Computed values

Within PBEsol, layered lithium niobite (remark: without LO-TO splitting) is found to have a highest phonon wavenumber at q = 0 (without LO–TO splitting) of 706 cm⁻¹.
cubic ordered HfAuIn0.25Ga0.75 [P-43m, #215] was studied in HSE06 (remark: without LO-TO splitting), where its highest phonon wavenumber at q = 0 (without LO–TO splitting) equals 193 cm⁻¹.
Within SevenNet-l3i5 (machine-learned potential), cubic Mg3GaO [Pm-3m, #221] (remark: without LO-TO splitting) is found to have a highest phonon wavenumber at q = 0 (without LO–TO splitting) of 462 cm⁻¹.
Within r2SCAN, cubic NbWV4 [F-43m, #216] (in the MnWV4 lattice) (remark: without LO-TO splitting) is found to have a highest phonon wavenumber at q = 0 (without LO–TO splitting) of 443 cm⁻¹.
Within PBEsol, monoclinic ordered BeHg0.5Zn0.5Se2 [Cm, #8] (applied [100]–[010] shear of +3.6%) (remark: without LO-TO splitting) is found to have a highest phonon wavenumber at q = 0 (without LO–TO splitting) of 510 cm⁻¹.
Zr2TiAu [P4/mmm] was studied in PBEsol (remark: without LO-TO splitting), where its highest phonon wavenumber at q = 0 (without LO–TO splitting) equals 244 cm⁻¹.
CdZn4Se2Te3 [R3m] was studied in Stillinger-Weber (force field) (remark: without LO-TO splitting), where its highest phonon wavenumber at q = 0 (without LO–TO splitting) equals 306 cm⁻¹.
Within HSE06, TiRuRhGe [F-43m] (on the lattice of MnRuRhGe) (remark: without LO-TO splitting) is found to have a highest phonon wavenumber at q = 0 (without LO–TO splitting) of 255 cm⁻¹.